{"compound": "orthorhombic PtBr2", "space_group": "Pnnm", "method": "r2SCAN+rVV10", "density [g/cm³]": 7.47, "energy above competing phases [meV/atom]": 61, "cohesive energy [eV/atom]": 3.26, "measured": "PtBr2 (phase not stated): density = 6.65 g/cm³ (298 K), cohesive energy = 2.96 eV per atom (heats of formation)"}
{"compound": "triclinic Bi2HgSnF5", "space_group": "P-1", "method": "r2SCAN", "density [g/cm³]": 7.62, "energy above competing phases [meV/atom]": 55, "cohesive energy [eV/atom]": 3.32}
{"compound": "orthorhombic LiBaI3", "space_group": "Cmcm", "method": "r2SCAN+rVV10", "density [g/cm³]": 4.86, "energy above competing phases [meV/atom]": 0, "cohesive energy [eV/atom]": 3.45}
{"compound": "trigonal Rb2LiAlH6", "space_group": "P-3m1", "method": "r2SCAN+rVV10", "density [g/cm³]": 2.47, "energy above competing phases [meV/atom]": -22, "cohesive energy [eV/atom]": 2.48}
{"compound": "rhombohedral LiScS2", "space_group": "R-3m", "method": "r2SCAN", "density [g/cm³]": 2.68, "energy above competing phases [meV/atom]": -87}
{"compound": "Hg3NbF6", "space_group": "P-31m", "method": "r2SCAN+rVV10", "density [g/cm³]": 8.20, "cohesive energy [eV/atom]": 3.77, "states at Fermi level [per eV per atom]": 0.082}
{"compound": "hexagonal KNbTeS", "space_group": "P63mc", "method": "r2SCAN", "density [g/cm³]": 5.04, "energy above competing phases [meV/atom]": 132, "cohesive energy [eV/atom]": 4.17}
{"compound": "B2 CoBe", "method": "PBE", "density [g/cm³]": 6.47, "energy above competing phases [meV/atom]": -110, "cohesive energy [eV/atom]": 4.67, "states at Fermi level [per eV per atom]": 0.91, "measured": "density = 6.307 g/cm³ (X-ray density)"}
{"compound": "trigonal La3Ga5SnO14", "space_group": "P321", "method": "r2SCAN", "density [g/cm³]": 6.00, "cohesive energy [eV/atom]": 5.65}
{"compound": "orthorhombic BaB2O4", "space_group": "Pbcn", "method": "r2SCAN", "density [g/cm³]": 3.75, "energy above competing phases [meV/atom]": 9, "cohesive energy [eV/atom]": 6.57, "measured": "BaB2O4 (β, R3c): density = 3.85 g/cm³ (calculated from X-ray cell, X-ray diffraction)"}
{"compound": "trigonal HfMnP2", "space_group": "P-3m1", "method": "r2SCAN", "density [g/cm³]": 7.27, "cohesive energy [eV/atom]": 5.08, "states at Fermi level [per eV per atom]": 0.356}
{"compound": "rhombohedral CsSiCl3", "space_group": "R3m", "method": "r2SCAN+rVV10", "density [g/cm³]": 2.85, "energy above competing phases [meV/atom]": 182, "cohesive energy [eV/atom]": 3.42}
{"compound": "NiAs-type CuSn", "method": "r2SCAN", "density [g/cm³]": 8.14, "energy above competing phases [meV/atom]": 11, "cohesive energy [eV/atom]": 3.57, "states at Fermi level [per eV per atom]": 0.31}
{"compound": "cubic CeNiSn", "space_group": "F-43m", "method": "r2SCAN", "density [g/cm³]": 7.88, "cohesive energy [eV/atom]": 4.61}
{"compound": "cubic K3SbS4", "space_group": "I-43m", "method": "r2SCAN", "density [g/cm³]": 2.62, "energy above competing phases [meV/atom]": 7, "cohesive energy [eV/atom]": 3.18}
{"compound": "rhombohedral SmPaP2", "space_group": "R-3m", "method": "r2SCAN", "density [g/cm³]": 7.94, "energy above competing phases [meV/atom]": 23, "states at Fermi level [per eV per atom]": 0.85}